DFT results

| Crystal | Space group | Case | Method | Remark | Result |
|---|---|---|---|---|---|
| SiCO4 | No. 65 | - | GW (G₀W₀@PBE) | - | theoretical lowest direct band-gap energy E_dir 4.112 eV |
| V6GeSi | No. 200 | -1% uniaxial strain along [001] | PET-OMat-S (machine-learned potential) | - | strain energy 0.621 meV atom⁻¹; uniaxial stress (+ tensile, − compressive) -1.325 GPa |
| Hg3Se2Te | No. 44 | - | Stillinger-Weber (force field) | - | volume per atom 29.9 Å3/atom |
| ZnAgLaAs2 | No. 156 | +3.6% shear strain between [1-100] and [0001] | PBEsol | - | softest optical mode frequency at q = 0 (negative if unstable) 54.28 cm⁻¹ |
| Sr2ZrTiO6 | Pmm2 | - | PBE | - | volume per atom 13.4 Å3/atom |
| SnSSe | No. 8 | +1.2% biaxial strain in the (100) plane | PBE+D3(BJ) | - | strain energy 1.513 meV atom⁻¹; direction-averaged in-plane stress σip (positive for tension) 0.837 GPa |
| BaSrZr2O6 | Amm2 | started as Amm2 | rigid-ion Morse (force field) | doubtful | incompressibility 181 GPa |
| HgMnTe2 | P-3m1 | on the lattice of CdMnTe2 | PBE | - | net spin moment 0.88 μB/atom |
| NbTaCN | No. 6 | +1.5% uniaxial strain along [100] | PBE | - | volume per atom 13.8 Å3/atom |
| Hg2ZnTe3 | C2 | +2% biaxial strain in the (001) plane | GW (G₀W₀@PBE) | - | theoretical band gap Eg 1.26 eV |
| Ni4PtCoFe2 | No. 25 | - | EAM (force field) | - | volume per atom 11.4 Å3/atom |
| ZnCdMg2S4 | No. 6 | on the lattice of Mg2CdZnSe4 | HSE06@PBE | - | theoretical lowest direct band-gap energy E_dir 2.625 eV |
| PtTiSe2Te2 | No. 6 | - | PBE+D3(BJ) | - | average nearest-neighbor distance at the 6-coordinate Ti site 2.656 Å |
| GaCuBTe4 | No. 82 | -2% uniaxial strain along [001] | PBEsol | - | theoretical band gap Eg 0.00 eV |
| MnLi3Ge4 | No. 2 | - | PBE | - | formation energy per atom -0.15 eV atom⁻¹ |
| Al5Ni2IrRu2 | No. 99 | +2.25% biaxial strain in the (001) plane | PBEsol | - | density of states N(E) averaged over approximately EF ± 0.2 eV 0.464 states/eV per atom; strain energy 13.90 meV atom⁻¹; direction-averaged in-plane stress σip (positive for tension) 7.752 GPa |